[r²SCAN+rVV10//rev-vdW-DF2] *CH₃C(C)CH₃ → *CH₃C(C)CH₂ + *H on the Al/Ru-terminated RuAl(110) facet (remark: not checked against measurements; the slab's lower magnetic state isn't used): reaction energy (each species adsorbed separately) = -0.42 eV
[transition-state theory with Eckart tunneling on ωB97M-V//ωB97X-D3(BJ)] vapor-phase protolysis WO₂Cl₂ + (CH₃)₂NNH₂ -> WO₂(CH₃N(CH₃)NH)Cl + HCl (remark: this method missed its lab check on rates): log10 of the rate constant in cm³ molecule⁻¹ s⁻¹ (100 °C, high-pressure limit) = -17.1, log10 of the rate constant in cm³ molecule⁻¹ s⁻¹ (200 °C, high-pressure limit) = -16.8, log10 of the rate constant in cm³ molecule⁻¹ s⁻¹ (300 °C, high-pressure limit) = -16.5, log10 of the rate constant in cm³ molecule⁻¹ s⁻¹ (400 °C, high-pressure limit) = -16.3
[PBE0-D3(BJ)/SMD//B3LYP-D4] TaO(OH)₂–OTaO(OH)₂ + H2O (aqueous Ta–O cleavage, Ta₂O₅ cluster model), cluster-continuum, 1 added explicit waters, pure H2O, hydrolysis path (remark: this method missed its lab check; the change with temperature is unreliable; rough, as its top isn't a saddle; the metal has fewer neighbors than in many solids, so may react far more easily than its film; the metal may hold too few waters; ωB97M-V's barriers on metals are below measured ones; forms with a further bridge, which can be much lower, were left out): log10 of the Eyring rate per bond in s⁻¹ (80 °C, in pure water) = 5.8, log10 of the Eyring rate per bond in s⁻¹ (160 °C, in pure water) = 6.9
[r²SCAN on r²SCAN+rVV10 geometries] amorphous InGaZnO4, reaction Zn-O + H2 → Zn-H + H-O of one molecule with one Zn-O bond, at one 2.05 Å bond picked for a low transition state, with the attacked Zn bonded to 4 O, and the leaving O to 2 Ga and 2 Zn at angles of 99°, 113° and 126° to the bond (remark: the same calculation in r2SCAN+rVV10 missed its lab check on reaction energies; a learned potential made the glass; other bonds change too; the search is unsure in glasses with a metal; reducing the cations instead may be far more favourable): reaction energy (from the free gas and the empty glass, negative if favourable) = 0.70 eV
[RPBE on r²SCAN geometries] AlSc (space group #221), Sn diffusion by exchange with a vacancy, at an Al lattice site with a paired Al vacancy, rich limits bounded by the pure elements or by spontaneously forming vacancies, no competing compounds included (remark: the same calculation in r2SCAN missed its lab check; the whole cell distorts, so it may depend on the cell's size; an upper bound; diffusion in real samples may be far faster): activation energy of diffusion with equilibrium vacancies (Sc-rich) = 2.58 eV, activation energy of diffusion with equilibrium vacancies (Al-rich) = 3.45 eV
[r²SCAN+rVV10//rev-vdW-DF2] SiH₂I₂* → SiH₂I* + I* step on CsCl-type RuSi(110) with Ru/Si termination and a CO precoverage of 6.2 nm⁻², 0.97 nm² of surface per periodic cell (remark: the same calculation in rev-vdW-DF2 missed its lab check on clean surfaces' barriers; it may split as it lands; the saddle has no imaginary mode on a rigid slab): activation barrier from the adsorbed reactant = 1.22 eV
[LAK on r²SCAN geometries] amorphous In-Zn mixed oxide with a molar In-to-Zn ratio of 2:1, Zn atom (bonded to 4 O; 2.19 Å from the defect) at an O vacancy holding two H (charge +2; as one H on metal and a hydroxyl; the missing O was bonded to 2 In and 2 Zn; nearest metals Zn at 2.2 Å, In at 2.2 Å, Zn at 2.3 Å, In at 2.6 Å and In at 2.9 Å) (remark: such values missed their lab check; a learned potential made the glass; includes a lasting rearrangement of the glass): quadrupole coupling C_Q of ⁶⁷Zn = 22.7 MHz
[ωB97M-V with measured sublimation enthalpies and rev-vdW-DF2's formation energy of the solid] reaction Ni(EtCp)2(g) + 1/2 Si2H6(g) → NiSi(s) + 2 cyclo[C(CHCH3)CHCHCHCH](g) + 5/2 H2(g) (remark: this method missed its lab check): reaction enthalpy at 298 K = 0.30 eV
[CCSD(T)//ωB97X-D3(BJ)] gas-phase dissociative electron attachment e⁻ + Si(OH)2(OEt)2 → Si(OH)(OEt)2⁻ + OH (remark: not checked against measurements): thermochemical threshold energy at 0 K = 4.47 eV
[optB88-vdW on rev-vdW-DF2 geometries] Rh(111) (clean surface), ordered monolayer of the phosphonic acid C11H23O3P (R-PO(OH)2 → RPO3H* + ½ H2, R = undec-10-enyl), areal density 4.02 nm⁻², 1-molecule supercell (remark: not checked against measurements; noisy by about 0.05 eV): work function of the uncoated surface = 5.47 eV
[r²SCAN + harmonic transition-state theory] SiO2 on Si(001), Si dangling bond (backed by three Si, a centre of the Pb family) near the interface, 0.9 Å into the Si from interface 1, total charge 0, reaction: Si-H + H2O → Si-OH + H2 (remark: one path at one site in one model; the reactants have a lower arrangement; only H's modes are counted; no tunnelling; not checked against measurements): kinetic isotope effect on the forward rate, hydrogen over deuterium (at 125 °C) = 4.1, kinetic isotope effect on the forward rate, hydrogen over deuterium (at 400 °C) = 2.5
[PBEsol] (101) surface of α-cristobalite SiO₂ with 4.9 Q³ silanols/nm², band of the Si-O stretch of O bonded to Hf and Si (mixed with the Hf-O stretch of O bonded to Hf and Si; one mode per cell) at the reacting site before the step O-HfCl3* + tBuOH → O-HfCl2(OtBu)* + HCl (earlier: HfCl4 binds at O-H and loses Cl as HCl), cell covering 1.6 square nanometres (remark: not checked against measurements): infrared intensity (per cell, field normal to the surface) = 350 km/mol
[optB88-vdW on rev-vdW-DF2 geometries] bare rutile GeO2(110), ordered monolayer of the sulfonic acid C8H18O3S (R-SO3H → RSO3* + H*, R = octyl, H* on a surface anion) (remark: not checked against measurements; sensitive to the slab's thickness; a small difference, which magnifies errors): reaction energy per added molecule (on going from 2.80 to 3.74 per nm², negative if favourable) = -1.9 eV
[RPBE on rescaled r²SCAN geometries] NbP (space group I41md), free-standing 0.67 nm thick (100) film, 4 atomic layers, with 2.6 Cl atoms/nm² adsorbed in an ordered layer on the top face (remark: not checked against measurements): adsorption energy per Cl atom (against ½ Cl2, negative if bound, without zero-point energy) = -3.31 eV
[LAK on r²SCAN geometries] germanium-doped BAs (F-43m) with a dopant concentration of 5.7×10²⁰ atoms/cm³ (1.56% of the arsenic replaced), periodically repeated neutral dopants, lattice constants fixed at the undoped r2SCAN values, no SOC (remark: not checked against measurements): number of free holes per dopant = 1
[r²SCAN+rVV10] free-standing wurtzite (P6_3mc) AlN(0001) slab with 7 cation layers, 2 × 2, OH⁻ and H⁺ adsorbed on the positive and negative faces respectively, 3 of each per cell, 1 La for Al per 33 Å² cell in the outermost cation layer on the negative side (remark: not checked against measurements; includes a lasting rearrangement of the host): mean effective coordination number of La = 2.7, mean bond length of La = 2.200 Å, mean Bader charge of La = 1.72 e, mean change in the bond vectors far from the dopants = 0.00 Å
[HSE06] 3C-silicon carbide (space group #216), Ir substituting for Si, total magnetic moment 0 μB for q = +1 and 1 μB for q = 0 (remark: such barriers missed their lab check, and real ones can be far lower): Marcus capture barrier (electron capture at charge +1) = 0.01 eV, classical capture barrier from the configuration-coordinate curves (hole capture at charge 0) = 2.32 eV, Marcus capture barrier (hole capture at charge 0) = 2.05 eV
[LAK on r²SCAN geometries] amorphous In-Ga mixed oxide with a molar In-to-Ga ratio of 1:2, O atom (bonded to 1 In and 2 Ga at 1.90 to 2.15 Å), defect-free, melt-quenched sample 5 (remark: such values missed their lab check; a learned potential made the glass): quadrupole coupling C_Q of ¹⁷O = 2.87 MHz
[HISS + one-dimensional multiphonon theory with HSE06 coupling] rutile tin dioxide, Os substituting for Sn, μ_tot(q = +2) = 0 μB, μ_tot(q = +1) = 1 μB, q = +1 in a metastable atomic configuration (remark: a lower electronic state was found; other routes probably dominate; depends on where the coupling is taken; such values missed their lab check badly, and real capture can be far faster): direct multiphonon capture cross-section at 300 K (electron capture at charge +2) = 7.4e-24 cm²
[PBEsol on HSE06 geometries] alpha-alumina (space group #167), complex of Ge substituting for Al and Hf substituting for Al, charge +1, spin 1/2, about C3 symmetry, nucleus: O with 4 Al at 1.86 to 1.98 Å, 4.91 Å from the atom with the most spin, mean of 3 alike (remark: this charge is never the stable one): isotropic ¹⁷O hyperfine coupling a = -4.42 MHz, axial ¹⁷O hyperfine coupling b (A∥ = a + 2b) = -1.02 MHz, quadrupole coupling eQVzz/h of ¹⁷O = 2.69 MHz, net spin on the atom (in its Voronoi cell) = 0.006 electrons
[rev-vdW-DF2 on r²SCAN+rVV10 geometries] a-La₂Si₂O₇, reaction La-O + H2 → La-H + H-O of one molecule with one La-O bond, lowest-lying among such bonds considered (remark: the same calculation in r2SCAN+rVV10 missed its lab check on reaction energies; a learned potential made the glass; the search is unsure in glasses with a metal; the attacked bond doesn't fully break): reaction energy (from the free gas and the empty glass, negative if favourable) = -0.13 eV
[ωB97X-D3(BJ)] gas-phase addition reaction Rh[MeC(NMe)2](CO) + CH₄ → RhH[MeC(NMe)2](CH₃)(CO), Me-amd: N,N'-dimethylacetamidinate: C-H distance (broken bond, in the product) = 2.42 Å, C-H Mayer bond order (broken bond, in the product) = 0.05, Rh-C distance (new bond in the product) = 2.05 Å, Rh-C Mayer bond order (new bond in the product) = 0.96, Rh-H distance (new bond in the product) = 1.50 Å, Rh-H Mayer bond order (new bond in the product) = 0.96
[r2SCAN] Si vacancy decorated with 4 H atoms near the interface of Si₃N₄ on Si(001), depth in Si = 3.8 Å, relative to interface 1 (remark: one site in one model; shallow levels aren't counted): stable charge across the gap of Si = 0.00 e
[r²SCAN on r²SCAN+rVV10 geometries] fluorinated monoclinic HfO₂(-111) surface (18.3 F/nm²), Cl atom (in a molecule with no bond to the surface; bonded to 2 F) of intact adsorbed ClF3, at a coverage of 0.76/nm² (remark: the surface is metastable, as it has a lower form; partly dissociated, with a bond stretched by over 18%; a bond of the surface opens; less sure, as electrons probably drifted into a level that the hole pulls down; a charge-transfer final state, so the main line may lie higher): Bader charge of Cl (with the core hole, counting its charge) = 1.29 e, adsorbate's gain of Bader electrons with the core hole (which overstates the charge transfer) = 0.52
[r²SCAN on r²SCAN+rVV10 geometries] Ru(0001), with a quarter layer of O in hcp hollows (2×2), Si atom (bonded to H and 2 N, and to 2 Ru of the surface) of intact adsorbed SiH2(NEt2)2, coverage 0.57 per nm² (remark: partly dissociated, with a bond stretched by over 18%; at best metastable, as a reacted form is lower; a bond of the surface opens): Bader charge of Si (ground state) = 2.47 e, Bader charge of Si (with the core hole, counting its charge) = 1.62 e, adsorbate's gain of Bader electrons with the core hole (which overstates the charge transfer) = 1.31
[r2SCAN] molybdenum monocarbide (MoC) (space group #187), Ga diffusion by exchange with a vacancy, on the Mo sublattice, in a pair with one Mo vacancy (remark: not checked against measurements; the host rearranges differently round the pair and the lone vacancy): solute-vacancy binding energy (positive if they attract) = 0.74 eV
[LAK on r²SCAN geometries] amorphous In-Zn mixed oxide with a molar In-to-Zn ratio of 1:5, O atom (bonded to 4 Zn; 3.41 Å from the defect) at an O vacancy (charge +2; the missing O was bonded to 4 Zn; nearest metals Zn at 1.7 Å, Zn at 2.4 Å, Zn at 2.7 Å, Zn at 2.9 Å and In at 3.1 Å) (remark: such values missed their lab check; a learned potential made the glass; includes a lasting rearrangement of the glass): quadrupole coupling C_Q of ¹⁷O = 2.72 MHz
[HISS] Ge dangling bond backed by Si_2Ge, with added F, in the interface region of SiO₂ on a strain-relaxed Si₀.₇₅Ge₀.₂₅(001) substrate, z = 0.9 Å into Si₀.₇₅Ge₀.₂₅, with z = 0 at interface 1 (remark: one site in one model; the site was built around H, so may be tight; a lower structure may be missing; not checked against measurements): passivation reaction energy (negative if exothermic) exchanging atoms with F2 molecules (Fermi level at mid-gap of Si0.75Ge0.25) = -4.28 eV, passivation reaction energy (negative if exothermic) from HF, releasing 1/2 H2 (Fermi level at mid-gap of Si0.75Ge0.25) = -1.24 eV
[HSE06 ΔSCF on r²SCAN geometries] amorphous phase of In-Ga-Zn-O with 2:1:1 cation stoichiometry, O atom (neighbours Zn at 1.99 Å (which has 4 O), Zn at 2.04 Å (4 O), In at 2.11 Å (4 O), In at 2.23 Å (6 O)), defect-free, melt-quenched sample 8 (remark: not checked against measurements; a learned potential made the glass): core-level O 1s binding-energy shift (relative to its element's mean in the defect-free film) = 0.62 eV
[PBEsol on r²SCAN geometries] vanadium nitride (VN) (space group #187), Si substituting for N (remark: not checked against measurements): solution energy (against bulk Si and N2) = 6.77 eV
[PBEsol ΔSCF on HSE06 geometries] all-amorphous HfO₂-on-InGaZnO₄ stack, Hf atom (bonded to 6 O at 2.01 to 2.16 Å; 4.0 Å from the defect's centre; 4.3 Å into the amorphous HfO2 from the interface) at interstitial O (charge -2; 5.8 Å into the amorphous HfO2 from the interface) in a stack (remark: atoms' shifts narrowly missed their lab check; one small model of the interface; includes a wider rearrangement of the stack; atoms move off their sites; the frozen core made Hf's shifts 21% too large in test molecules): core-level Hf 4f binding-energy shift (relative to the mean line inside the amorphous HfO2 without the defect) = -0.34 eV, initial-state part of the Hf 4f shift (relative to the mean line inside the amorphous HfO2 without the defect) = -0.41 eV, final-state (screening) part of the Hf 4f shift (relative to the mean line inside the amorphous HfO2 without the defect) = 0.07 eV
[LAK with a full core hole on r²SCAN geometries] amorphous Ga-Zn oxide (Ga:Zn = 1:2), O atom (of a hydroxyl; neighbours Ga at 1.88 Å (which has 4 O), Zn at 1.99 Å (4 O); H at 0.989 Å; 0.99 Å from the defect) at interstitial H (charge +1; as a hydroxyl; nearest metals Ga at 2.4 Å, Zn at 2.4 Å, Zn at 2.4 Å, Zn at 2.7 Å and Zn at 2.9 Å), 1 eV broadening, energy scale calibrated to ZnO's measured peak (remark: not checked against measurements; a learned potential made the glass; includes a lasting rearrangement of the glass): peak cross-section of the O K-edge absorption (the only peak) = 1.82 Mb